1. tetragonal RhPd2Cu9 [P4/mmm], Pt_Pd, on 1 of 8 sublattice sites: r2SCAN+D3(BJ)-ATM mean density of states in a window of roughly ±0.4 eV centred on E_F 0.551 states/eV per atom
2. Mg3Zn2Sn [P4/mmm], (110) surface, 7.0 Å film: HSE06 computed energy gap 0.00 eV
3. orthorhombic RhWO5 [Pmma]: r2SCAN calculated density 7.664 g/cm3, average nearest-neighbor distance 1.901 Å, lattice parameter along the a axis 6.834 Å, b 3.766 Å, c lattice constant 6.175 Å, mean interatomic distance between tungsten and its 5 nearest neighbouring atoms 1.908 Å
4. VSn2 [P6422], (11-20) surface, 11.3 Å film: PBEsol (remark: doubtful) average nearest-neighbor distance 2.795 Å, extent of the slab's atomic coordinates along the surface normal 10.73 Å, minimum interatomic distance 2.689 Å
5. trigonal Sc3PtAu2In3 [P31m], Ni_Au, on 1 of 6 sublattice sites: PBEsol mean density of states in a window of roughly ±0.4 eV centred on E_F 0.513 states/eV per atom
6. tetragonal ScRhPtSn(100) surface [I-4m2], 8.4-Å-thick slab: PBEsol workfunction 4.08 eV
7. tetragonal Y2NiIn(110) surface [P4/mmm], 12.0-Å-thick slab: HSE06 (remark: doubtful: it includes the strain energy of another functional's geometry) surface energy per unit area 1.02 J/m^2
8. hexagonal Pd6InSb [P-6m2]: MS1 cell volume per atom 15.8 Å³ per atom